Calculated properties

Within PBEsol+DMFT, the Cu_{Bi}⁰ defect (8-fold site) in intermetallic CuTi2Bi3 [P-4m2] (24-atom cell) is found to have a maximum PM-phase persistent d-shell moment of 0.363 μ_B and a maximum instantaneous local moment of a d shell of 1.708 μ_B.
Within PBEsol, the yttrium nickel telluride Y2Ni2Te [P-6m2] is found to have a near-Fermi-level density of states (DOS, window half-width ≈ 0.4 eV) of 0.864 states/eV per atom.
Within r²SCAN, the (100) surface of MgZn3O4 [I4/mmm] (6.4 Å film) is found to have a conduction band minimum below the vacuum level of 3.30 eV.
an ordered In0.8Al0.2Sb(100) slab [I-4m2] (4.6 Å film) was studied in HISS, where its computed E_gap equals 1.81 eV.